DFT results

reaction of [TaO(OH)3(H2O)2] with C4H6O4 in water to give [TaO(C4H5O4)(OH)2(H2O)2] and H2O, ligand, in any protonation state: succinate by r2SCAN-D4/SMD//B3LYP-D4 with 12 explicit outer waters (remark: not checked against measurements, and ωB97M-V/SMD's mean absolute error on binding constants is 1.8 log units) -> log10 equilibrium constant (25 °C) 1.8
H3PO4 binding to [Zr(OH)2(H2O)6]²⁺ in water (giving [Zr(H2PO4)(OH)(H2O)6]²⁺ + H2O), ligand, in any protonation state: phosphate by LC-ωPBE-D3(BJ)/SMD//B3LYP-D4 with no outer waters (remark: not checked against measurements, and ωB97M-V/SMD's mean absolute error on binding constants is 8.1 log units) -> log10 equilibrium constant (25 °C) 7.2
reaction of [VOF3(H2O)2] with HF in water to give [VOF3(HF)(H2O)] and H2O by r2SCAN-D4/SMD//B3LYP-D4 with no outer waters (remark: not checked against measurements, and ωB97M-V/SMD's mean absolute error on binding constants is 8.1 log units) -> log10 equilibrium constant (25 °C) -3.0
uptake of dissolved HF by the aqueous [VOF(OH)(H2O)3]⁺ cation to form [VOF2(H2O)3]⁺ with loss of one H2O by DLPNO-CCSD(T)/CBS//B3LYP-D4 plus ωB97M-V/SMD solvation with no outer waters (remark: not checked against measurements, and ωB97M-V/SMD's mean absolute error on binding constants is 8.1 log units) -> log10 equilibrium constant (25 °C) 0.4
the aqueous equilibrium [B(OH)3] + H3PO4 ⇌ [B(H2PO4)(OH)2] + H2O, ligand, in any protonation state: phosphate by ωB97M-V/SMD//B3LYP-D4 with no outer waters (remark: not checked against measurements, and ωB97M-V/SMD's mean absolute error on binding constants is 8.1 log units) -> log10 equilibrium constant (25 °C) -2.5, standard reaction Gibbs energy at 25 °C 14.3 kJ mol⁻¹
reaction of [SnF(OH)3(H2O)2] with HF in water to give [SnF2(OH)2(H2O)2] and H2O by ωB97M-V/SMD//B3LYP-D4 with 12 explicit outer waters plus a DLPNO-CCSD(T) correction found without them (remark: not checked against measurements, and ωB97M-V/SMD's mean absolute error on binding constants is 1.8 log units) -> log10 equilibrium constant (25 °C) 6.5
reaction of [WO2F(OH)2(H2O)]⁻ with HF in water to give [WO2F2(OH)(H2O)]⁻ and H2O by r2SCAN-D4/SMD//B3LYP-D4 with 12 explicit outer waters (remark: not checked against measurements, and ωB97M-V/SMD's mean absolute error on binding constants is 1.8 log units) -> log10 equilibrium constant (25 °C) 1.0
aqueous ligand substitution [Zr(OH)4(H2O)2] + H⁺ + Br⁻ → [ZrBr(OH)3(H2O)2] + H2O by LC-ωPBE-D3(BJ)/SMD//B3LYP-D4 with no outer waters and a literature proton hydration energy (remark: not checked against measurements, and ωB97M-V/SMD's mean absolute error on binding constants is 8.1 log units) -> log10 equilibrium constant (25 °C) 9.4
the aqueous equilibrium [Ti(OH)4(H2O)2] + C5H8O2 ⇌ [Ti(C5H7O2)(OH)3(H2O)] + 2 H2O, ligand, in any protonation state: acetylacetonate by ωB97M-V/C-PCM//B3LYP-D4 with no outer waters (remark: not checked against measurements, and ωB97M-V/SMD's mean absolute error on binding constants is 8.1 log units) -> log10 equilibrium constant (25 °C) 8.7
the aqueous equilibrium [NbO(OH)3(H2O)2] + C2H8O7P2 ⇌ [NbO(C2H6O7P2)(OH)(H2O)2] + 2 H2O, ligand, in any protonation state: 1-hydroxyethane-1,1-diphosphonate by ωB97M-V/C-PCM//B3LYP-D4 with no outer waters (remark: not checked against measurements, and ωB97M-V/SMD's mean absolute error on binding constants is 8.1 log units) -> log10 equilibrium constant (25 °C) 12.7
aqueous equilibrium [HfCl(OH)(H2O)6]²⁺ + Cl⁻ + H⁺ ⇌ [HfCl2(H2O)5]²⁺ + 2 H2O by r2SCAN-D4/SMD//B3LYP-D4 with no outer waters and a literature proton hydration energy (remark: not checked against measurements, and ωB97M-V/SMD's mean absolute error on binding constants is 8.1 log units) -> log10 equilibrium constant (25 °C) 1.7
the aqueous equilibrium [NbF5(OH)]⁻ + HF ⇌ [NbF6(H2O)]⁻ by PBE0-D3(BJ)/SMD//B3LYP-D4 with 12 explicit outer waters (remark: not checked against measurements, and ωB97M-V/SMD's mean absolute error on binding constants is 1.8 log units) -> log10 equilibrium constant (25 °C) -2.1